{"formula": "triclinic GeAs2O7", "sg": "P-1", "case": "300 K", "xc": "DFT-r2SCAN", "median speed (heat carriers along the best direction) [km/s]": 2.6, "median lifetime (heat carriers along the best direction) [ps]": 12}